When a neutral v$_\text{Nb}$ center (site 3 of 4) in tetragonal Nb$_{7}$Mo in P4/mmm (32-atom cell, Nb-rich) is calculated with PET-OMAD-S (machine-learned potential), the defect formation enthalpy ΔH$_{f}$ is 2.6 eV.
When a (100)-oriented surface of orthorhombic LiCaBi in Pnma (15.4 Å film) is calculated with PBEsol, the VBM depth below vacuum is 3.4 eV.
When a neutral Cd vacancy (site 3 of 3) in Pb4Cd3S5Te2 in P1 (28-atom cell) is calculated with MS-B86bl, the calculated widest gap in the density of states around E$_{F}$ is 0.875 eV and the calculated ε(lowest unoccupied) − ε(highest occupied) is 0.000 eV.
We ran mBEEF on monoclinic Ag$_{3}$Al in C2/c and found that its N(E) within ~0.4 eV of E$_{F}$ is 0.276 states/eV per atom.
We ran rev-vdW-DF2 on Ag substituting for Nb in C15 NbCr2 in Fd-3m (1 in 8) and found that its N(E) within ~0.4 eV of E$_{F}$ is 0.988 states/eV per atom.
We ran PBEsol on a neutral Co$_\text{i}$ center in trigonal CoCu$_{3}$In$_{6}$ in P3m1 (30-atom cell, from the pure elements) and found that its defect formation enthalpy ΔH$_{f}$ is 0.8 eV.
When an ultrathin sheet of orthorhombic SnGeTe$_{2}$ in Pmc2$_{1}$ (3 layers) is calculated with r2SCAN (remark: doubtful), the VBM depth below vacuum is 3.8 eV.
We ran LDA on the (010) surface of CsPdBr3 in C2/m (21.4 Å film) and found that its electron affinity χ is 5.0 eV.
When Sc4Cu3AgO8 in Imm2 is calculated with r2SCAN, the mean Ag–neighbor distance (2 nearest neighbors) is 2.036 Å.
We ran MS0 on tetragonal PtMn in P4/mmm (remark: doubtful: the run may have ended in a false, metastable or unconverged electronic or spin state) and found that its N(E) within ~0.4 eV of E$_{F}$ is 0.430 states/eV per atom and its maximum spin magnetic moment on a single atom is 3.863 Bohr magnetons. In experiments on PtMn (P4/mmm), the ordered moment is 4.3 μB (for Mn, neutron diffraction).
We ran HLE16 on a Zn$_\text{Cd}$ center (site 1 of 8) in rhombohedral Cd$_{4}$S$_{3}$Se in R3m (1 in 24) and found that its calculated widest gap in the density of states around E$_{F}$ is 2.042 eV and its calculated ε(lowest unoccupied) − ε(highest occupied) is 2.042 eV.
We ran r2SCAN+rVV10 on monoclinic PtSnWS$_{6}$ in C2 and found that its cell length a is 6.271 Å, its lattice constant b is 10.86 Å, its lattice constant c is 5.622 Å, its density is 5.984 g/cm³, its mean nearest-neighbour (NN) spacing is 2.429 Å and its mean W–neighbor distance (6 nearest neighbors) is 2.405 Å.
We ran HISS on the (100) surface of BeZnGe2As4 in I-42m (8.3 Å film) (remark: doubtful: it includes the strain energy of another functional's geometry) and found that its γ$_{surf}$ is 1.2 J/m².
We ran MACE-MPA-0 (machine-learned potential) on the (10-10) surface of CaMgPt2Al2 in P-3m1 (11.4 Å film) and found that its γ$_{surf}$ is 1.4 J/m².
We ran AM05 on a Te$_\text{Nb}$ center in ferroelectric LiNbO$_{3}$ (25% Te) (remark: doubtful) and found that its total spin magnetic moment of the cell is 0.152 Bohr magnetons and its maximum spin magnetic moment on a single atom is 0.030 Bohr magnetons.
We ran optB86b-vdW on a neutral W vacancy (site 2 of 3) in NbW3Se7Te in P3m1 (48-atom cell, from the pure elements) (remark: doubtful: it includes the strain energy of another functional's geometry) and found that its defect formation enthalpy ΔH$_{f}$ is 3.0 eV.
We ran HISS+SOC on a (0001)-oriented surface of rhombohedral La$_{2}$O$_{3}$ in R-3c (10.3 Å film) (remark: doubtful: it includes the strain energy of another functional's geometry) and found that its γ$_{surf}$ is 1.1 J/m².
We ran HSE06 on HfNiGa in P-62m and found that its N(E) within ~0.2 eV of E$_{F}$ is 0.198 states/eV per atom.
We ran r2SCAN+D4 on Si substituting for Ga in CaAg3Ga2 in P6/mmm (1 in 12) and found that its ΔE$_{sub}$ is 0.6 eV.
We ran r2SCAN on a S$_\text{O}$ center (site 6 of 6) in monoclinic SrO$_{6}$Br$_{2}$ in Cc (1 in 24) and found that its ΔE$_{sub}$ is 2.0 eV.
When a (110)-oriented surface of orthorhombic Pt$_{3}$Ni in Pmmm (6.6 Å film) is calculated with r2SCAN, the workfunction is 5.4 eV.
We ran r2SCAN on a Tl$_\text{In}$ center (site 1 of 2) in rhombohedral InSnSb in R3m (1 in 8) and found that its ΔE$_{sub}$ is 0.0 eV.
We ran r2SCAN on a (100)-oriented surface of orthorhombic Ca$_{2}$CdSbBi in Cmc2$_{1}$ (9.3 Å film) and found that its electron affinity χ is 3.4 eV.
We ran HISS on a (100)-oriented surface of monoclinic Sc$_{5}$GeS$_{5}$ in C2/m (11.0 Å film) (remark: doubtful: it includes the strain energy of another functional's geometry) and found that its γ$_{surf}$ is 1.6 J/m².
When the (10-10) surface of Y2ScGa6 in P6/mmm (12.7 Å film) is calculated with MACE-MPA-0 (machine-learned potential), the γ$_{surf}$ is 1.2 J/m².
When a neutral v$_\text{Ca}$ center in tetragonal Ca$_{2}$Cu$_{3}$AlGe$_{4}$ in P-4m2 (30-atom cell, from the pure elements) is calculated with MACE-MPA-0 (machine-learned potential), the defect formation enthalpy ΔH$_{f}$ is 2.9 eV.
When a (101)-oriented surface of tetragonal Fe$_{2}$CoB$_{2}$ in P4/mbm (3.8 Å film) is calculated with PBEsol, the γ$_{surf}$ is 3.3 J/m².
We ran MGGAC on a (10-10)-oriented surface of hexagonal Mg$_{3}$IrGa$_{3}$Ge$_{2}$ in P-62m (5.9 Å film) and found that its N(E) within ~0.2 eV of E$_{F}$ is 0.291 states/eV per atom.
We ran LDA on PtPd3Te8 in P-3m1 and found that its N(E) within ~0.4 eV of E$_{F}$ is 0.460 states/eV per atom.
We ran HSE06 on a neutral B$_\text{i}$ center in cubic Zr$_{3}$InC in Pm-3m (40-atom cell) and found that its N(E) within ~0.4 eV of E$_{F}$ is 0.383 states/eV per atom.
We ran revTPSS on a neutral v$_\text{Cr}$ center in C15 HfCr$_{2}$ (24-atom cell) and found that its N(E) within ~0.4 eV of E$_{F}$ is 0.984 states/eV per atom.
We ran HSE06 on a (11-20)-oriented surface of trigonal Cs$_{2}$PtF$_{6}$ in P-3m1 (6.2 Å film) and found that its VBM depth below vacuum is 7.2 eV.